Calculated properties

Task: estimate the DFT (r2SCAN) result for the (001) surface of LaCoZn2 (space group Cmcm) (ending in Zn over LaCo).
Answer: m_loc of the uppermost Co sites 0.02 μ_B

Task: estimate the r²SCAN with HSE06 band edges result for hydrogen at an interstitial site in NaPrO2 (space group I4_1/amd, #141) (at the chemical potential limit most favorable to the defect).
Answer: defect formation energy E^f for a mid-gap Fermi level 0.79 eV

Q: What does DFT (r2SCAN) give for a configurationally random alloy of SrHfxRu1−xO3 (x = 0.5) (space group I4/mcm, #140) (remark: The cell didn't keep the structure that is given, since the atoms of one kind of site moved 0.26 Å together, so its values are those of a distorted form)?
A: The average Hf–O bond length is 2.06 Å and the average Ru–O bond length is 2.00 Å.

Q: What does DFT (r2SCAN) give for a neutral vacant magnesium site in SmMgPt (space group P-62m, #189) (Mg-rich)?
A: The formation energy E_f is 1.40 eV.

Q: What does hybrid DFT (HSE06) give for the (010) surface of CaNb2O6 (space group C2/m) (ending in CaNb2O6 over CaNb2O6, from the bulk band edges)?
A: The IP is 7.88 eV.

Task: estimate the r²SCAN+rVV10 with HSE06 band edges result for a barium dopant on a rubidium site in Rb2Hg2SnTe4 (space group C2/m, #12) (at the chemical potential limit most favorable to the defect).
Answer: defect formation energy E^f for a mid-gap Fermi level 0.44 eV

Q: What does r²SCAN+rVV10 with HSE06 band edges give for a chlorine dopant on an oxygen site in Ta6O13(TeO3)2 (space group P6_3/m, #176) (Wyckoff site 12i, x = 0.06, y = 0.63, z = 0.56)?
A: The transition level ε(1-/1+) measured from the VBM is 3.07 eV and the transition level ε(1-/1+) measured down from the CBM is 1.26 eV.

Q: What does DFT (r2SCAN) give for the ScZn2 (0001) surface (space group P6_3/mmc, #194) (terminated by 3 Zn over Sc)?
A: The work function Φ is 4.68 eV.

Q: What does DFT (r2SCAN) give for the Y2Mn2B2C (20-1) surface (space group C2/m, #12) (terminated by B over Mn)?
A: The work function Φ is 4.35 eV.

Q: What does r²SCAN with HSE06 band edges give for La on Sr's site in Sr2YAg5S6 (space group C2/m) (in the growth that favours it most) (remark: further charges may be stable)?
A: The formation energy E_f of the defect with charge +1 for a Fermi level at the top of the valence band is -0.62 eV.

Task: estimate the DFT (r2SCAN) result for the (010) surface of Bi4FeS7 (space group C2/m) (ending in Bi4FeS7 over Bi4FeS7).
Answer: outward displacement of the outermost Fe atoms relative to the slab centre -0.69 Å

Task: estimate the r²SCAN+rVV10 result for PtAsTe4 (space group C2/m, #12).
Answer: layer exfoliation energy 26.2 meV/Å², exfoliation energy 124 meV/atom, exfoliation energy of the unrelaxed monolayer 34.3 meV/Å², interlayer binding energy for an energetically more favourable stacking 27.1 meV/Å² and density of states D(EF) of the free-standing layer 0.52 per eV per atom

Task: estimate the r²SCAN+rVV10 with HSE06 band edges result for a holmium dopant on a zinc site in ZnBeTe2 (space group Pmn2_1, #31) (at the chemical potential limit most favorable to the defect) (remark: further charges may be stable).
Answer: formation energy E_f of the defect with charge +1 for a Fermi level at the top of the valence band 1.15 eV, formation energy E_f of the defect with charge -1 for a Fermi level at the top of the valence band 5.05 eV, formation energy E_f of the defect with charge -2 for a Fermi level at the top of the valence band 7.51 eV and formation energy E_f of the defect with charge -3 for a Fermi level at the top of the valence band 10.67 eV

Q: What does DFT (r2SCAN) give for the (001) surface of DyPt2Ge2 (space group P4/nmm) (ending in Dy over Ge)?
A: The work function Φ is 2.52 eV.

Task: estimate the DFT (r2SCAN) result for the (211) surface of HoCrB4 (space group Pbam) (ending in HoCrB4 over HoCrB4) (remark: 4f moments left out).
Answer: m_loc of the uppermost Cr sites 2.24 μ_B

Q: What does r²SCAN with HSE06 band edges give for an arsenic dopant on a selenium site in BaB2Se6 (space group Cmce, #64) (16g site at (0.21, 0.19, 0.59), under growth conditions most favorable to the defect)?
A: The defect formation energy E^f for a mid-gap Fermi level is 1.20 eV.

Task: estimate the DFT (r2SCAN) result for the SrCu2Si (10-11) surface (space group R-3m, #166) (terminated by a half layer of Sr over Cu).
Answer: work function Φ 2.76 eV

Task: estimate the DFT (r2SCAN) result for the Cu3FeS4 (112) surface (space group I-42m, #121) (terminated by Cu3Fe over 4 S and, on the other side, terminated by 4 S over Cu3Fe).
Answer: average surface energy of the two slab faces 0.56 J m⁻² and azimuthally averaged mean surface stress (tensile > 0) -0.6 N/m

Q: What does CCSD(T) embedded in RPA+ give for migration of the tin interstitial in diamond-cubic Si (+2 charge state) (remark: In earlier runs, with structures that HSE06 relaxed itself, its barrier was 1.37 eV, so r2SCAN's may not suit this or the later methods; The program warned of gap_may_close)?
A: The ΔEm for three-dimensional migration is 1.13 eV.

Task: estimate the DFT (r2SCAN) result for an aluminum dopant on a lanthanum site complexed with hydrogen at an interstitial site in hexagonal La2O3.
Answer: metastable transition level ε(0/1+) measured from the VBM 3.90 eV and metastable transition level ε(1-/0) measured from the VBM 1.75 eV

Task: estimate the DFT (r2SCAN) result for a neutral vacant lanthanum site in La2O2(O2) (space group C2/m, #12) (La-rich).
Answer: unrelaxed formation energy E_f 14.77 eV and change in total magnetic moment 3 μ_B

Task: estimate the r²SCAN+rVV10 result for MnTaS4 (space group Pmn2_1, #31).
Answer: layer exfoliation energy 21.2 meV/Å², exfoliation energy 69 meV/atom, interlayer binding energy for an energetically more favourable stacking 21.6 meV/Å², density of states D(EF) of the free-standing layer 0.27 per eV per atom and monolayer work function 5.49 eV

Q: What does DFT (r2SCAN) give for the NdZn2 (110) surface (space group Imma, #74) (terminated by Zn over Nd)?
A: The outward displacement of the outermost Zn atoms relative to the slab centre is -0.30 Å.

Task: estimate the r²SCAN+rVV10 with HSE06 band edges result for arsenic on the aluminum site in CuAu-ordered In0.5Al0.5As (space group P-4m2, #115).
Answer: no. of unpaired electrons for defect charge +2 0.00, no. of unpaired electrons for defect charge +1 1 and no. of unpaired electrons for defect charge 0 0.00

Task: estimate the DFT (r2SCAN) result for a boron dopant on a silicon site complexed with hydrogen at an interstitial site in beta-Si3N4.
Answer: binding energy (positive means attraction) for B(Si)^{1-} + H(i)^{1+} -> (B(Si)-H(i))^{0} 1.22 eV and binding energy (positive means attraction) for B(Si)^{1-} + H(i)^{1-} -> (B(Si)-H(i))^{2-} -0.26 eV

Task: estimate the DFT (r2SCAN) result for the (10-10) surface of ErRhSn (space group P-62m) (ending in Er over Rh).
Answer: E_surf 1.45 J m⁻²

Q: What does DFT (r2SCAN) give for the Cr3Si-type Nb3Si (110) surface (terminated by a half layer of Si over Nb)?
A: The average surface energy of the two slab faces is 2.26 J m⁻² and the azimuthally averaged mean surface stress (tensile > 0) is 2.1 N/m.

Task: estimate the r²SCAN+rVV10 with HSE06 band edges result for a fluorine dopant on a selenium site in CdI2-type SnSe2 (at the chemical potential limit most favorable to the defect).
Answer: defect formation energy E^f for a mid-gap Fermi level 0.28 eV

Task: estimate the r²SCAN+rVV10 result for PdPt2Se6 (space group P-31m, #162).
Answer: layer exfoliation energy 24.5 meV/Å², exfoliation energy 99 meV/atom and monolayer ionization energy 5.86 eV

Q: What does r²SCAN+rVV10 with HSE06 band edges give for a vacant selenium site in ordered Cd0.75Zn0.25Se (space group P-43m, #215)?
A: The transition level ε(0/2+) measured from the VBM is 0.83 eV and the transition level ε(0/2+) measured down from the CBM is 0.87 eV.

Q: What does hybrid DFT (HSE06) give for a lanthanum dopant on a zirconium site complexed with a scandium dopant on a hafnium site in ordered Hf0.5Zr0.5O2 (space group Pc, #7) (ordered alloy)?
A: The metastable transition level ε(1-/0) measured from the VBM is 1.51 eV, the metastable transition level ε(1-/0) measured down from the CBM is 4.07 eV, the metastable transition level ε(2-/1-) measured from the VBM is 1.04 eV and the metastable transition level ε(2-/1-) measured down from the CBM is 4.54 eV.

Q: What does r²SCAN+U give for the CoB4O7 (001) surface (space group Cmcm, #63) (terminated by a half layer of O over a half layer of B, a half layer of O and CoB2O3, from the bulk band edges)?
A: The conduction band minimum below the vacuum level is 2.96 eV.